Compound & Symmetry & Functional & Hole conductivity effective mass (directional harmonic mean) [m_0] \\
\hline
KTlI$_2$ & No. 166 & PBEsol & 1.038 \\